DFT results

Within HSE12s, Ga2AlNAs2 in I-4m2 (at 10 GPa) is found to have a calculated smallest direct gap of 0.938 eV.
tetragonal Co3 Ni2 Rh1 in #123 was studied in DFT (r2SCAN), where its density equals 9.636 g/cm³, its mean distance to the nearest neighbour equals 2.490 Å, its lattice constant a equals 2.531 Å, its lattice constant c equals 10.68 Å and its mean distance from the Rh site to its 12 nearest neighbours equals 2.579 Å.
orthorhombic Cu1 Pd1 Rh1 Ti1 in #47 was studied in hybrid DFT (HSE06), where its density of states within about 0.2 eV of the Fermi level equals 0.176 states/eV per atom and its mean Fermi velocity equals 4.479 10⁵ m/s.
Within DFT (LDA), cubic F6 Mg1 W1 in #225 is found to have a longitudinal speed of sound in a polycrystal of 5.573 km/s, a transverse speed of sound in a polycrystal of 2.674 km/s and an elastic Debye temperature of 366.3 K.
Within BEEF-vdW, CaAl in P63/mmc is found to have a calculated band gap of 0.00 eV.
hexagonal Cd1 N2 W1 in #194 was studied in DFT-PBEsol, where its volume equals 11.3 Å³/atom.
Within PBEsol+DMFT, Y2Co2In in Immm is found to have a largest lasting moment of a d shell in the paramagnet of 0.321 μB, a largest instantaneous moment of a d shell of 1.486 μB and a mass enhancement of the quasiparticles of 1.433.
Within DFT (LDA), Rb2SeO2F4 in I4/mmm is found to have a mean electron mass of 0.92 m_e.
cubic Cu4 Mg1 Nb1 in #216 was studied in vdW-DF-C09, where its density of states within about 0.2 eV of the Fermi level equals 0.816 states/eV per atom.
Within DFT-PBEsol, Na3La3S3Te2Se in Cm (remark: without LO-TO splitting) is found to have a top optical phonon of 222 cm-1.
Within DFT-PBEsol, monoclinic Co1 Ni1 Zr2 in #11 (at a pressure of 4 GPa) (remark: without LO-TO splitting) is found to have a top optical phonon of 236 cm-1.
Within DFT (r2SCAN), rhombohedral Ge2 La2 Te1 in #166 is found to have an energy of formation of -1.24 eV/atom.
orthorhombic Al1 Ga2 P3 in #36 was studied in DFT (r2SCAN) (remark: without LO-TO splitting), where its top optical phonon equals 438 cm-1.
tetragonal Cu4 Ru1 in #139 was studied in DFT (r2SCAN), where its energy of formation equals 0.15 eV/atom.
Within DFT (r2SCAN), VPdNi2Ge2 in P4mm (at 10 GPa) (remark: without LO-TO splitting) is found to have a top optical phonon of 322 cm-1.
Ta3NbRu4 in Imm2 was studied in DFT (r2SCAN), where its volume equals 15.7 Å³/atom.
Within OFR2, Sr2CuGe in R3m is found to have an energy of formation of -0.40 eV/atom.
tetragonal Al4 Pt1 Si1 in #123 was studied in SCAN+rVV10, where its density of states within about 0.2 eV of the Fermi level equals 0.245 states/eV per atom.
Cd7S3SeTe3 in R3m was studied in DFT (r2SCAN), where its energy of formation equals -0.66 eV/atom.
Li5AuO2Te in P4/mmm was studied in DFT-PBEsol, where its bulk modulus equals 47 GPa.
CsNaH2 in R3m was studied in PBEsol+D4, where its calculated smallest direct gap equals 2.421 eV.
Within hybrid DFT (HSE06), tetragonal Be2 Mg2 O1 Te3 in #115 is found to have an energy of formation of -0.73 eV/atom.
Within DFT (r2SCAN), tetragonal Cu1 In4 Pd1 in #123 is found to have a phonon-limited resistivity at 300 K of 6.5 μΩ cm.
monoclinic Au4 Pb1 Sb4 Sn1 in #12 was studied in optPBE-vdW, where its volume equals 25.9 Å³/atom.